{"compound": "CaZrN2", "space_group": "P4/nmm", "method": "hybrid DFT (HSE06)", "theoretical band gap [eV]": 2.59}
{"compound": "SrAgIn", "space_group": "P-62m", "method": "hybrid DFT (HSE06)", "theoretical band gap [eV]": 0.00}